First-principles data

amorphous SiO2 bearing 4.1 OH groups per square nanometer, N atom (in C12H31MoN4; bonded to H, 2 C and Mo) of reacted Mo(NtBu)2(NMe2)2 (turned into C12H31MoN4 (with H from the slab, on O)), adsorbate coverage of 0.34 per nm²
functional: PBEsol ΔSCF on r2SCAN+rVV10 geometries
remark: not checked against measurements; one small patch, and a learned potential made the glass; the surface is metastable, as it has a lower form; other products may be lower
core-level N 1s binding-energy shift (relative to N bonded to 2 C and Mo in gaseous Mo(NtBu)2(NMe2)2): 1.98 eV